Calculated properties

ZrHg3 (Pm-3m), geometry optimized at the r²SCAN level by PBEsol + Boltzmann transport with a constant mean free path (remark: not checked against measurements; the lattice has imaginary phonons at 295 K in one or more functionals) -> three-axis average of the transverse orbital MR at a field-mean free path product of 100 T nm 2.3 %, three-axis average of the transverse orbital MR at a field-mean free path product of 1000 T nm 43 %, longitudinal orbital MR (three-axis average, field × mean free path = 100 T nm) 0.50 %, longitudinal orbital MR (three-axis average, field × mean free path = 1000 T nm) 8.7 %
unsupported 8-cation-layer (110) slab cleaved from ferroelectric o-ZrO2 (Pca21), polar axis [001], H2O-covered surfaces (2 H2O/37 Å² each) by r2SCAN+rVV10 (remark: the same calculation in HSE06 missed its lab check; sensitive to the arrangement of H; the k-mesh can miss a band edge) -> ionization energy from the bulk VBM averaged over both surfaces 6.67 eV
non-crystalline Si3N4 with 4.3 surface NH2 and 4.3 surface NH per square nanometer, reaction [C5HF6O2]* + MoCl5 → Cl* + [C5HF6O2]MoCl4 at a full inhibitor layer of hexafluoroacetylacetone (enol) (bound by Hhfac + NH2* → C5HO2F6* + NH3; 1.7 per nm²), less one molecule per cell,, 1.16 nm² slab cell, gas phase at 10 Pa by transition-state theory on rev-vdW-DF2//r2SCAN+rVV10 (remark: not checked against measurements; a higher saddle may lie on the way; its edge-sharing tetrahedra may be unusually reactive; one patch of a glass that a learned potential made; other bonds change too; the slab has a lower form; with estimated vibrations) -> log10 of the site-normalised net rate (s⁻¹) at 250 °C, parallel reactions not considered -9.8, log10 of the site-normalised net rate (s⁻¹) at 400 °C, parallel reactions not considered -7.9, log10 of the site-normalised net rate (s⁻¹) at 550 °C, parallel reactions not considered -6.6
gaseous CF3OCF=CF2, name: perfluoro(methyl vinyl ether) by ωB97M-V//ωB97X-D3(BJ) -> E(cation//cation) − E(cation//neutral) -1.03 eV
2L α-In2Se3 (tetrahedral sides inward, AcBbA/BcCaB → AcBbA/CaAbC sliding), under -1% biaxial strain, stacking listed bottom to top, anions in uppercase by optB86b-vdW (remark: not checked against measurements; a layer's own planes slip at some shifts, so it may keep its form only by symmetry; sensitive to the choice of valence shells) -> E_DW (shear wall, FK model) 0.617 eV/nm, Frenkel-Kontorova tensile soliton energy 1.150 eV/nm, Frenkel–Kontorova width of a tensile-type domain wall 6.50 nm
amorphous InGaZnO4 quenched at 270 K/ps, O atom (bonded to 2 In and 1 Zn at 1.92 to 2.12 Å), melt-quench model no. 6, without defects by LAK on r2SCAN geometries (remark: such values missed their lab check; a learned potential made the glass) -> ¹⁷O quadrupolar coupling constant C_Q 2.81 MHz
Si, Mg at a substitutional site, charge -1, spin 1/2, about C3v symmetry, nucleus: Mg with 4 Si at 2.49 to 2.66 Å, part of the defect, 2.66 Å from the atom with the most spin by PBEsol on HSE06 geometries (remark: the isotropic part lacks core polarization) -> isotropic HFCC of magnesium-25 -0.42 MHz, anisotropic ²⁵Mg hyperfine coupling constant b (A∥ = a + 2b) -2.17 MHz
amorphous GeSe2 with one added Co atom, charge q = +1, average of all cells by r²SCAN (remark: a learned potential made the glass) -> QTAIM charge of Co at the transition state of migration 0.60 e, N↑ − N↓ at the saddle point of migration 2 μB, distance between Co and the closest neighboring atom in the activated state of migration 2.37 Å, distortion energy of the amorphous matrix at the saddle point for migration 0.45 eV